{"compound": "single BN sheet on a polar monolayer Ga2Se3 substrate of the α-In2Se3 structure type", "system": "√7×√7 on √3×√3 cells, rotated by 11°, the polar layer strained to fit, the polar layer's dipole away from BN, which lies on its sixfold side", "method": "rev-vdW-DF2", "remark": "not checked against measurements", "layer-layer binding energy [meV/Å^2]": 15.26, "spacing of the atomic planes bounding the van der Waals gap [Å]": 3.430, "electrostatic potential step ΔV (upper minus lower vacuum) [V]": -0.874}